Computed values

amorphous Ga2O3 (a-Ga2O3), O atom (bonded to 3 Ga; 2.48 Å from the defect) at an O vacancy holding one H (charge +1; as H on metal; the missing O was bonded to 3 Ga; nearest metals Ga at 1.9 Å, Ga at 2.1 Å, Ga at 2.1 Å, Ga at 3.0 Å and Ga at 3.2 Å) / HSE06 on r2SCAN geometries (remark: such values missed their lab check; a learned potential made the glass) / NQCC C_Q for ¹⁷O: 4.61 MHz
zinc-blende Ge0.5Si0.5, Cd incorporated on the Si sublattice, ordered model, charge -2, no free-carrier scattering, 1e20 defects/cm³ / r2SCAN + T-matrix and Boltzmann transport (remark: this method missed its lab check on dopants that give free carriers; the real, disordered material conducts heat much less well) / κ_lat at 300 K with boundary scattering (L = 20 nm): 7.46 W m-1 K-1 / κ_lat at 300 K with boundary scattering (L = 100 nm): 14.5 W m-1 K-1 / κ_lat at 300 K with boundary scattering (L = 1000 nm): 23.8 W m-1 K-1